At the SevenNet-l3i5 (machine-learned potential) level, Sr2GaSn in Amm2, orthorhombic (remark: without LO-TO splitting) shows a highest phonon wavenumber at q = 0 (without LO–TO splitting) of 126 cm^-1.